Simulation summary

Sc4InAlGa2N8 (P2/m) / rev-vdW-DF2 (remark: doubtful: it includes the strain energy of another functional's geometry) / ΔH_mix relative to Sc4InAl3N8 (P2/m) and Sc4InGa3N8 (P2/m): 2.326 meV atom⁻¹